Calculated properties

According to HSE, Fe2O9RhSr3 (P-3m1) has a sizes of the largest moments within atomic spheres (Fe) of 3.85 μB, a sizes of the largest moments within atomic spheres (Rh) of 1.41 μB and a sizes of the largest moments within atomic spheres (O) of 0.24 μB.
At the r²SCAN level, Ba3RhN3 (P63/m) shows a magnetisation of 0.039 T and a spin polarisation at Fermi level of -27 %.
At the r2SCAN+rVV10 level, InPuBr4 (C2/c) shows a hole mass (at 16° from the normal to the ab plane) of 31 m_e.
According to r²SCAN, AlCaSn2 (I4/mmm) has a states at the Fermi level per eV per atom of its element (Ca 3d) of 0.24, a states at the Fermi level per eV per atom of its element (Al 3p) of 0.072, a states at the Fermi level per eV per atom of its element (Sn 5s) of 0.033 and a states at the Fermi level per eV per atom of its element (Sn 5p) of 0.36.
At the r2SCAN shifted to the HSE06 gap level, BaN3W (P1) shows a refractive index at 589 nm (at 33° from c) of 2.69, a refractive index at 589 nm (at 27° from a) of 3.12 and a refractive index at 589 nm (at 59° from c) of 3.37.
At the r²SCAN level, MnP-type palladium monosilicide shows a states at the Fermi level of 0.25 per eV per atom.
At the r2SCAN+rVV10 level, ordered K2.5Na0.5P (P6_3/mmc) shows an energy above hull of 57 meV/atom, a cohesive energy of 1.94 eV/atom and a density of 1.68 g/cm³.
According to r2SCAN+rVV10, C8H4N8 (P21) has an elastic constant (C46) of -3.2 GPa.
At the r2SCAN+U level, Cr2NpO8Pa (C2) shows a net moment of 0.67 μB per atom.
At the r2SCAN+U+rVV10 level, Cl6Ge2Mn (C2/m) shows a hole mass (along b) of 2.0 m_e, a hole mass (at 28° from the normal to the ab plane) of 2.3 m_e and a hole mass (at 2° from [101]) of 5.9 m_e.
At the r²SCAN level, BiLa2Rh5Zn2 (P4/mbm) shows a volume of 18.2 Å³ per atom.
According to r2SCAN+rVV10, CeI6Na2 (R-3) has a field gradient Vzz (Na) of 0.038 ×10²¹ V/m², a field gradient's asymmetry (Na) of 0.00, a quadrupole coupling size (Na) of 0.095 MHz, a highest NQR line (Na) of 0.047 MHz, a field gradient Vzz (Ce) of -0.94 ×10²¹ V/m² and a field gradient's asymmetry (Ce) of 0.00.